DFT results

When CoNi2Si6 (Immm) is calculated with PBEsol, the energy of formation is -0.53 eV per atom. When a 2D sheet of PtSSe (P2_1/m) (1-layer) is calculated with r2SCAN (remark: doubtful: it includes the strain energy of another functional's geometry), the energy of formation is -0.44 eV per atom. When PbSi2Ge3 (I-4m2) is calculated with PBE, the energy of formation is 0.17 eV per atom. When Pd3Pt2NiSiGe2 (Pm) is calculated with r2SCAN, the energy of formation is -0.53 eV per atom. When rhombohedral LaAlO3 is calculated with PBEsol, the energy of formation is -3.35 eV per atom. Experimentally, it has a formation enthalpy of -3588 kJ/mol for La2Al2O6 (298 K). We ran PBEsol on PbSn intermetallic (Cm) and found that its energy of formation is 0.18 eV per atom. When a 2D sheet of indium telluride (InTe) (P6_3/mmc) (1-layer) is calculated with PBE+D3(BJ), the energy of formation is -0.19 eV per atom. We ran PET-MAD-S 1.6 (machine-learned potential) on SnPbSi6C4Ge4 (Pm) and found that its energy of formation is 0.39 eV per atom. When Mo3W3CoIr intermetallic (R3) is calculated with LDA (remark: doubtful: it includes the strain energy of another functional's geometry), the energy of formation is 0.05 eV per atom. We ran PBEsol on CdHg3SeSTe2 (Cm) (remark: doubtful: it includes the strain energy of another functional's geometry) and found that its energy of formation is -0.23 eV per atom. We ran PET-MAD-S 1.6 (machine-learned potential) on TaVN2 (P-6) and found that its energy of formation is -1.26 eV per atom. We ran PET-OMat-S (machine-learned potential) on HfTiS2Se2 (Pm) (remark: doubtful: it includes the strain energy of another functional's geometry) and found that its energy of formation is -1.30 eV per atom.